First-principles data

When a neutral Y-on-Cu antisite in YPt2Cu (P4/mmm) (32-atom cell) is calculated with DFT-HSE06 (remark: doubtful), the density of electronic states g(E) within roughly 0.4 eV on either side of the Fermi level is 0.212 states/eV per atom.
When EuAl2Ge2 (P-3m1, trigonal) is calculated with DFT-HSE06, the density of electronic states g(E) within roughly 0.2 eV on either side of the Fermi level is 0.103 states/eV per atom, the DOS spin polarization near E_F is 43.35 % and the maximum spin magnetic moment on a single atom is 6.920 μ_B.
We ran DFT-HSE06 on Al substituting for Sn in La4Ag3Sn (I4/mmm) (1 in 4) and found that its substitution energy is 1.01 eV.
When Li3Ba2NbN4(001) (C2/c, monoclinic) (14.3 Å film) is calculated with HISS+SOC, the theoretical direct band gap is 2.672 eV.
When substitutional Ru in Nb (1 in 32) is calculated with DFT-r2SCAN, the substitution energy is -1.05 eV.
We ran PET-OMat-S (machine-learned potential) on a Nb atom occupying a Ta lattice site (site 3 of 3) in Ta5Mo4 (P-3m1, trigonal) (1 in 20) and found that its substitution energy is 0.08 eV.
We ran DFT-r2SCAN on a neutral Ni-on-Pt antisite in Fe3PtPdNi3 (P4mm) (32-atom cell) and found that its density of electronic states g(E) within roughly 0.4 eV on either side of the Fermi level is 0.747 states/eV per atom, its DOS spin polarization near E_F is -63.35 %, its total spin magnetic moment of the cell is 48.47 μ_B and its maximum spin magnetic moment on a single atom is 3.277 μ_B.
We ran HISS+SOC on a (101)-cut slab of Sc2O (about 12 Å thick, with Ga for the outermost Sc) and found that its density of electronic states g(E) within roughly 0.2 eV on either side of the Fermi level is 0.413 states/eV per atom.
We ran BEEF-vdW on the (001) surface of GdVO4 (I41/a) (11.3 Å film) and found that its ionization potential (IP) is 7.45 eV.
When scheelite HfGeO4(101) (13.2 Å film) is calculated with r2SCAN+rVV10, the ionization potential (IP) is 6.47 eV.
We ran TPSS on ZrTi3N4 (Cmmm, orthorhombic) and found that its density of electronic states g(E) within roughly 0.4 eV on either side of the Fermi level is 0.420 states/eV per atom.
When Mo2As3(100) (P2_1/m, monoclinic) (12.0 Å film) is calculated with r2SCAN+rVV10 (remark: doubtful: it includes the strain energy of another functional's geometry), the surface energy γ is 1.13 J m-2.
We ran DFT-r2SCAN on Co4NiAl3(11-20) (R3m, rhombohedral) (5.2 Å film) and found that its density of electronic states g(E) within roughly 0.2 eV on either side of the Fermi level is 0.620 states/eV per atom, its DOS spin polarization near E_F is -36.78 % and its maximum spin magnetic moment on a single atom is 2.088 μ_B.
When SnZrO3 (P4mm) is calculated with TASK, the hole effective mass (harmonic mean over directions) is 0.562 m_e.
We ran DFT-PBEsol on the neutral vanadium vacancy (4-fold site) in V4C3 (Cmmm, orthorhombic) (28-atom cell) and found that its density of electronic states g(E) within roughly 0.4 eV on either side of the Fermi level is 0.577 states/eV per atom.
When a (110)-cut slab of Y5PdTe4 (about 13 Å thick (on the ordered crystal's own axes), with S for the outermost Te) is calculated with DFT-r2SCAN, the work function φ is 2.90 eV.